At the r²SCAN+rVV10 level, KH4ClF4 in P4/nbm shows an E_f of -1.8 eV/atom.
At the r2SCAN level, the barium copper germanide BaCu2Ge2 in I4/mmm shows a width of the photon-energy range with indefinite permittivity of 0.00 eV, a C* value in CIELAB colour space of 1, a perceptual lightness L* of 75, a color coordinate a* of -1, a b* of 0.00 and a lowest plasma energy ħω_p over all polarisations of 4.97 eV.
At the LDA level, intermetallic Pd5HgIn4 in R-3m shows a TDDFT reflectance at 58.4 nm of 5.7 %, a TDDFT reflectance at 30.4 nm of 1.48 %, a 1/α at 58.4 nm (TDDFT) of 9.9 nm and a 1/α at 30.4 nm (TDDFT) of 10.6 nm.
According to r2SCAN, intermetallic KHgPb in P63/mmc has an E_f of -0.2 eV/atom.
According to HSE06, CdSbSe2I in C2/m has a calculated band gap of 1.8 eV.
According to r²SCAN+rVV10, from the Fermi surface, the lanthanum aluminum germanide LaAl2Ge2 in P-3m1 has a directionally averaged Drude plasma energy of 4.46 eV.
According to HSE06, Rb2PtH2I2 in Pmm2 has a calculated minimum direct energy gap of 3.72 eV.
According to r2SCAN, the silver scandium sulfide AgScS2 in R-3m (remark: without LO-TO splitting) has a highest Γ-point phonon frequency of 304 cm-1.
According to r²SCAN, of the electrons alone, at long wavelengths, the sodium zirconium fluoride Na5Zr2F13 in C2/m has a refractive index of 1.432 and a birefringence δ of 0.010.
At the r2SCAN level, Ga2Te3 in Cc (remark: without LO-TO splitting) shows a highest Γ-point phonon frequency of 232 cm-1.
At the r²SCAN with independent particles and G0W0's gap, where absorption reaches 1 per μm level, the sodium tantalum molybdenum oxide NaTaMoO6 in R3 shows an absorption onset (α = 1 μm⁻¹) of 3.83 eV.
At the Boltzmann equation in PET-MAD, on a structure that the potential relaxed and DFT didn't level, YAcBr6 in P-6 (temperature: 300) shows a relative coherence contribution to the lattice thermal conductivity at 300 K (BTE, machine-learned potential) of 21 %, a fractional four-phonon scattering rate Γ_4/Γ_tot of heat-carrying phonons at 300 K from the Boltzmann transport equation (BTE) using an ML interatomic potential of 6 % and a phonon mean free path at which the normalized cumulative κ_L reaches 0.5 (BTE with an MLFF, T = 300 K) of 11.5 nm.
According to r2SCAN, the lutetium hafnium copper silicide Lu7HfCu8Si8 in P-3m1 has a calculated density of 8.67 g cm⁻³, a formation energy with respect to competing phases of 18 meV atom⁻¹, a cohesive energy of 5.04 eV/atom and a DOS at the Fermi level of 0.50 per eV per atom.
According to r2SCAN, intermetallic IrCd2Zn3 in R-3m has an atomic volume of 16 Å³/atom.
According to r2SCAN, lutetium dodecaboride in Fm-3m (wavelength: 633, thickness: 10) has a b* of -6, a C* value in CIELAB colour space of 6, a total solar absorptance of a smooth, flat surface of 51 %, a light transmittance τ_v for a 10-nm-thick layer of 47 % and a width of the photon-energy range with indefinite permittivity of 0.00 eV.
According to HSE06, NaBr2Cl in P4/mmm has a calculated minimum direct energy gap of 2.44 eV.
According to LDA, the tin tantalum molybdenum sulfide SnTa2MoS6 in P-6m2 has an atomic volume of 18 Å³/atom.
At the the Wannier-Mott model (on r²SCAN's masses and permittivity) level, filled beta-cristobalite-type CsTaN2 shows an effective Bohr radius of the Mott-Wannier exciton of 13.9 Å and an E_b (Wannier-Mott) of 0.091 eV.
According to r2SCAN, SrB2H6 in R-3 has an E_f of -0.4 eV/atom.
At the r²SCAN+rVV10 level, La2H5 in P4/mmm shows a ħω_p (largest principal component) of 2.87 eV and a plasma frequency spread Δω_p (max − min) of 1.33 eV.
At the r²SCAN+rVV10 level, the lanthanum gallium selenide LaGaSe2 in R-3m shows a calculated band gap of 1.2 eV.
According to PBEsol, potassium tetrafluoroscandate in Cmcm has a net magnetic moment μ of 0.0 μB per atom.
According to PBE, intermetallic Ba4CdSn6 in P-6m2 has an atomic volume of 37 Å³/atom.
According to r²SCAN+D4, La2GeBr2 in P-3m1 has an atomic volume of 34 Å³/atom.